Simulation summary

non-crystalline Ga-Zn oxide of metal composition Ga:Zn = 1:2, Zn atom (bonded to 4 O; 3.85 Å from the defect) at an O vacancy (charge +2; the missing O was bonded to 1 Ga and 2 Zn; nearest metals Zn at 2.1 Å, Zn at 2.1 Å, Ga at 2.5 Å, Zn at 2.9 Å and Zn at 3.3 Å) / DFT (r2SCAN) (remark: not checked against measurements; a learned potential made the glass; includes a lasting rearrangement of the glass; without the cell's charged background, about 0.2 eV higher per unit of positive charge; with the core hole its sign may differ) / initial-state Zn 1s binding-energy shift (relative to its element's mean in the defect-free film) -0.07 eV / initial-state Zn 1s binding-energy shift (relative to the same atom without the defect) 0.17 eV
non-crystalline Ga-Zn oxide of metal composition Ga:Zn = 1:5, Zn atom (bonded to 4 O; 3.73 Å from the defect) at an O vacancy (charge 0; the missing O was bonded to 4 Zn; nearest metals Zn at 1.6 Å, Zn at 1.7 Å, Zn at 1.7 Å, Zn at 2.0 Å and Zn at 3.1 Å) / DFT (r2SCAN) (remark: not checked against measurements; a learned potential made the glass; with the core hole its sign may differ) / initial-state Zn 1s binding-energy shift (relative to its element's mean in the defect-free film) 0.06 eV / initial-state Zn 1s binding-energy shift (relative to the same atom without the defect) 0.03 eV
low-density amorphous InGaZnO4 (4.75 g/cm³), Zn atom (bonded to 3 O; 2.50 Å from the defect) at two interstitial H from a split H2 (charge 0; as one H on metal and a hydroxyl; the metals nearest to either H are Zn at 1.6 Å, Ga at 2.5 Å, Zn at 2.5 Å, Ga at 3.2 Å and In at 3.7 Å) / DFT (r2SCAN) (remark: not checked against measurements; a learned potential made the glass; with the core hole its sign may differ) / initial-state Zn 1s binding-energy shift (relative to its element's mean in the defect-free film) 0.68 eV / initial-state Zn 1s binding-energy shift (relative to the same atom without the defect) -0.31 eV